At the rev-vdW-DF2 level, a freestanding sheet of HfS3SeZr shows an electron affinity of 5.42 eV.
At the DFT (LDA) level, a freestanding sheet of CdI2 (cadmium iodide) (isotropic in-plane strain of +3%) shows an electron affinity of 4.10 eV.
At the DFT (LDA) level, a freestanding sheet of Hf2SSe3 shows an electron affinity of 5.24 eV.
At the DFT-PBEsol level, a freestanding sheet of Hf3Se8Ti (in-plane uniaxial ε = +1%, ⊥ shortest lattice translation, other dimensions kept constant) shows an electron affinity of 5.31 eV.
At the HSE06@PBE level, a freestanding sheet of I2Te2Y shows an electron affinity of 4.31 eV.
According to HSEsol, a freestanding sheet of GeTe3W (using the GeCrTe3 cell parameters) (remark: doubtful: the step to a band edge, which was taken from another method's bands, may not hold here) has an electron affinity of 4.36 eV.
At the SCAN level, a freestanding sheet of MoSe4W (isotropic in-plane strain of -2%) shows an electron affinity of 3.75 eV.
At the LDA+SOC level, a sheet of WMoS4 shows an electron affinity of 4.30 eV.
According to HSE06@PBE, a freestanding sheet of BrISn (using the PbBrI cell parameters) (remark: doubtful) has an electron affinity of 3.93 eV.
According to DFT-r2SCAN, a freestanding sheet of Sb2Te3 (antimony(III) telluride) has an electron affinity of 4.29 eV.
At the DFT-PBEsol level, a freestanding sheet of HfOSe (isotropic in-plane strain of +0.5%) (remark: doubtful) shows an electron affinity of 2.56 eV.
At the DFT-HSE06 level, a freestanding sheet of CuInP2Se6 (CIPSe) (uniaxially strained by +2% along a shortest lattice vector) shows an electron affinity of 4.21 eV.
According to DFT-HSE06, a freestanding sheet of AlInO3 (remark: doubtful) has an electron affinity of 7.14 eV.
At the SCAN level, a sheet of Ti2GeO2 shows an electron affinity of 5.21 eV.
According to HSE06@PBE, a freestanding sheet of SSeSn has an electron affinity of 5.18 eV.
At the PBE0@PBE level, a freestanding sheet of BiGeSbTe4 (isotropic in-plane strain of +2%) (remark: doubtful) shows an electron affinity of 4.12 eV.